Computed values

compound & symmetry & case & method & remark & result \\
\hline
HgZn$_{4}$STe$_{4}$ & F222 & - & r²SCAN & - & median photon energy of the optical transitions 4.618 eV \\
Ba$_{2}$LaAu & P4mm & - & r²SCAN & - & unit-cell parameter a 3.980 Å; cell length c 10.82 Å \\
TiCoGe & P31m & - & r2SCAN+rVV10 & doubtful: it relaxed to a cell whose proportions differ from the given one's by over 8% & density of states N(E) averaged over approximately E$_{F}$ ± 0.4 eV 0.594 states/eV per atom; spin polarisation near the Fermi level 13.44 %; largest atomic spin magnetic moment 1.380 Bohr magnetons \\
NbWS$_{3}$Se & - & 2D form & rMS-RPBEl & doubtful & E$_{vac}$ − E$_{F}$ 5.74 eV \\
HfZr$_{3}$Bi$_{4}$ & Pmmn & Na$_\text{Hf}$ defect, 1/4 substitution & optB88-vdW & - & density of states N(E) averaged over approximately E$_{F}$ ± 0.4 eV 0.587 states/eV per atom \\
CuWO3F2 & P21/m & Ni substituting for Cu, 1 in 4 & r²SCAN & - & total spin moment per cell 5 Bohr magnetons; largest atomic spin magnetic moment 1.732 Bohr magnetons \\
GdCu$_{2}$O$_{4}$ & I4$_{1}$/a & neutral Vac$_\text{Gd}$ defect, calculated in a cell of 28 atoms & HSE06 & - & density of states N(E) averaged over approximately E$_{F}$ ± 0.4 eV 0.080 states/eV per atom; spin polarisation near the Fermi level 87.59 %; total spin moment per cell 22 Bohr magnetons; largest atomic spin magnetic moment 6.954 Bohr magnetons \\
distrontium cuprate & Immm & Pd$_\text{Cu}$ defect, 1/5 substitution & PBEsol & - & substitution energy 0.00 eV \\
bismuth(III) telluride & Pnma & 2D form, layer count 1 & r2SCAN+D3(BJ) & - & formation energy from the elements -0.13 eV atom⁻¹ \\
NaCdAs & F$\bar{4}$3m & - & PET-OMAD-S (machine-learned potential) & - & polycrystalline P-wave velocity 3.831 km s⁻¹; v$_{t}$ (polycrystal) 2.179 km s⁻¹; θ$_{D}$^el 253.1 K \\
Sc$_{2}$V$_{2}$O$_{7}$ & C2/m & (010) face, 4.4 Å thin film & r²SCAN & - & magnetization M 0.18 μB per atom \\
monoclinic ZrO2 & P21/c & Sn substituting for Zr, 1 in 8 & HSE06 & - & substitution energy 6.31 eV \\
Ni$_{2}$Pd$_{2}$Cu & Cmcm & - & HSE06 & doubtful: the cell isn't fully relaxed & computed E$_{gap}$ 0.00 eV \\
zinc metasilicate & Ibam & Se$_\text{O}$ defect (site 1 of 3), 1/24 substitution & PBEsol & - & substitution energy 3.44 eV \\
BaSr$_{3}$Pd & Cmc2$_{1}$ & - & PET-MAD-S 1.6 (machine-learned potential) & - & V/N 47.6 Å^3/atom \\
Cd$_{3}$ZnTe$_{4}$ & Pmc2$_{1}$ & neutral Vac$_\text{Te}$ defect (site 1 of 4), calculated in a cell of 32 atoms & HSE06 & - & computed widest band gap in the vicinity of the Fermi level 1.391 eV; computed gap between the highest occupied and lowest unoccupied levels 1.391 eV \\
Ni5GeAs2 & Immm & (001) surface, 5.6 Å film & HISS & - & computed E$_{gap}$ 0.00 eV \\
LaRhPdSi2 & I-4m2 & - & PBEsol & - & formation energy from the elements -1.00 eV atom⁻¹ \\
MgZrRh & Pnma & (001) face, 12.2 Å thin film & r²SCAN & - & E$_{surf}$ 1.93 J/m^2 \\
SrCaAg$_{2}$ & P4/mmm & - & r²SCAN & - & density of states N(E) averaged over approximately E$_{F}$ ± 0.2 eV 0.753 states/eV per atom; Fermi velocity averaged over the Fermi surface 5.086 10⁵ m/s \\
Ca$_{3}$Pt$_{7}$Cu$_{2}$ & C2/m & neutral Cu$_\text{Pt}$ defect (6-fold site), calculated in a cell of 36 atoms & r²SCAN & - & average displacement of first-nearest-neighbor atoms away from the defect site -0.061 Å; maximum host-atom displacement Δr$_{max}$ 0.071 Å \\
NiWO4 & P2/c & H substituting for O (next to 1 Ni and 2 W), 12.5% H & r²SCAN & not the ground state & total spin moment per cell 3 Bohr magnetons; largest atomic spin magnetic moment 1.576 Bohr magnetons \\
lanthanum yttrium oxide & R$\bar{3}$ & - & PBEsol & - & unit-cell parameter a 5.953 Å; cell length c 15.32 Å \\
Sn$_{6}$Se$_{3}$S$_{2}$ & C2/m & - & PET-OMAD-S (machine-learned potential) & - & bulk elastic modulus 43 GPa \\